{"formula": "FeIr2Ni8", "sg": "C2/m", "case": "(001) surface, 10.9 Å film", "xc": "r2SCAN meta-GGA", "surface energy γ [J/m2]": 2.78}
{"formula": "orthorhombic BaIrP (110)", "sg": "#64", "case": "film 9.1 angstroms in thickness", "xc": "PET-OMat-S (machine-learned potential)", "surface energy γ [J/m2]": 0.71}
{"formula": "cubic MgYAuCu (110)", "sg": "#216", "case": "film 4.7 angstroms in thickness", "xc": "r2SCAN+D3(BJ)", "surface energy γ [J/m2]": 1.31}
{"formula": "monoclinic Ba2Sr6Ca (100)", "sg": "#12", "case": "film 12.6 angstroms in thickness", "xc": "HSE06 hybrid DFT", "remark": "doubtful: it includes the strain energy of another functional's geometry", "surface energy γ [J/m2]": 0.39}